Simulation summary

Crystal  Symmetry  Case  Functional  Remark  Result
WOCl on W(110)  -  -  rev-vdW-DF2  this method missed its lab check  adsorption energy (negative if bound) -6.66 eV; formation energy (against W(s), HCl(g), H2O(g) and H2(g)) -2.59 eV
Ru(CH3)Cl3(a) → RuCl3(a) + CH3(a) on the ruthenium (0001) surface  -  -  optB88-vdW//rev-vdW-DF2  the same calculation in rev-vdW-DF2 missed its lab check; further bonds break past the saddle  activation barrier from the adsorbed reactant 0.49 eV
copper (Cu)  Fm-3m  Si_Cu at the unstable stacking fault along the 1/2[1-10] slip path on (110)  r2SCAN meta-GGA  -  Bader charge of Si (on the site nearest the fault plane) 0.21 e; distance from Si to its nearest atom (on the site nearest the fault plane) 2.299 Å; Bader charge of Si (far from the fault) 0.10 e; distance from Si to its nearest atom (far from the fault) 2.519 Å; relaxation volume (far from the fault) 0.6 Å³
(2×1)-reconstructed Si(001) with all other surface sites left bare  -  band of the wag of SiH2 bonded to two Si (one mode per cell) at the reacting site before the step SiH2* → Si* + H2(g) (bridging the two atoms of one dimer (Si and Si)), slab model with a cell area of 2.4 nm²  DFT (PBEsol)  -  harmonic wavenumber 528 cm-1